DFT results

According to r2SCAN+rVV10 shifted to the HSE06 gap, C10H10N2O7S2Zn2 (space group C2/c) has an onset of direct absorption at 1 per μm of 3.58 eV, a calculated onset above band gap of 0.25 eV, an onset of direct absorption at 10 per μm of 4.59 eV, a direct absorption at 589 nm of 0.00 per μm and an efficiency of an ideal solar cell 0.5 μm thick by direct absorption of 0.8 %.
At the r2SCAN level, SrRhAgGe (space group P4/nmm, no. 129) shows a unscreened plasma energy of free electrons of 4.11 eV, a least unscreened plasma energy over polarisations of 3.12 eV, a lowest plasmon of 11.27 eV, a plasmonic quality −ε1/ε2 at 633 nm of 0.34, a sunlight absorbed by an opaque piece of 47 % and a daylight through a 10 nm film of 38 %.
According to r2SCAN + spin-orbit coupling, BaTiS4 (space group C2/c) has a valence spin splitting of 0.00 meV, a valence spin splitting coefficient α of 0.00 eV Å, a conduction spin splitting of 0.00 meV and a conduction spin splitting coefficient α of 0.00 eV Å.
At the r2SCAN+rVV10 level, C$_{16}$H$_{12}$CdO$_{5}$ (space group P2/c, no. 13) shows an electrons per atom (filled shells, O 2p) of 4.8 and a band centre from the valence band top (filled shells, O 2p) of -4.16 eV.
At the r2SCAN level, LiThPt$_{2}$Ga$_{2}$ (space group P-3m1, no. 164) shows a permittivity at 633 nm (ε1) of -6.6 and a permittivity at 633 nm (ε2) of 11.
According to r2SCAN, Mn$_{14}$FeCo (space group P4/mmm, no. 123) has a magnetisation of 0.52 T and a spin polarisation at Fermi level of -19 %.
According to r2SCAN, PdAuSn$_{2}$ (space group P-3m1, no. 164) has a permittivity at 633 nm (ε1) of -16 and a permittivity at 633 nm (ε2) of 21.
At the HSE06 level, BaAcFeO$_{4}$ (space group I4mm, no. 107) shows a calculated band gap of 3.66 eV.